First-principles data

## rhombohedral NaAsF6, electron transport
r2SCAN with spin–orbit coupling results
largest ratio of power factor to scattering time at 300 K: 3.9 ×10¹⁰ W/(m K² s)
largest ratio of power factor to scattering time at 600 K: 10 ×10¹⁰ W/(m K² s)
largest ratio of power factor to scattering time at 900 K: 18 ×10¹⁰ W/(m K² s)

## tetragonal Rb3ZnH5 (I4/mcm), p-type carriers
HSE06 with spin–orbit coupling results
largest ratio of power factor to scattering time at 300 K: 4.0 ×10¹⁰ W/(m K² s)
largest ratio of power factor to scattering time at 600 K: 10 ×10¹⁰ W/(m K² s)
largest ratio of power factor to scattering time at 900 K: 15 ×10¹⁰ W/(m K² s)